Calculated properties

crystal & space group & system & theory & average DOS within approximately ±0.4 eV of the Fermi level [states/eV per atom] \\
\hline
SrAu3Sn3 & Pmmn & neutral Au vacancy (6-fold site), 28-atom cell & r²SCAN+SOC & 0.328 \\
Cu9 In2 Sc1 & C2/m & neutral point defect Vac_Cu (site 3 of 3), 36-atom cell & DFT-HSE06 & 0.390 \\
AlB2-type magnesium diboride & P6/mmm & - & PBEsol+D3(BJ) & 0.225 \\
NiAuIn4 & P4/mmm & neutral In-on-Au antisite, 24-atom cell & r²SCAN+SOC & 0.347 \\